Calculated properties

crystal & case & method & remark & CQ(⁶⁹Ga) [MHz] \\
\hline
alpha-gallium mononitride & P_N–F_N center, charge +1, spin 1/2, about C1 symmetry, nucleus: Ga with 4 N at 1.93 to 1.95 Å, 5.17 Å from the atom with the most spin & r2SCAN on HSE06 geometries & this charge is never the stable one; the sign means little, as η is near 1 & -5.47 \\